Simulation summary

PBEsol gives zinc silicon arsenide (space group I-42d) (in the unit cell of CdSiAs2) (remark: without LO-TO splitting) a maximum zone-center phonon frequency (no LO-TO splitting) of 348 1/cm.